Computed values

According to a fit to the RPA's screening (on r2SCAN's bands), rock-salt lead telluride has a range-separation parameter of 1.14 Å⁻¹.
According to a fit to the RPA's screening (on r2SCAN's bands), TlAlSiO4 [P21/c] has a range-separation parameter of 1.30 Å⁻¹.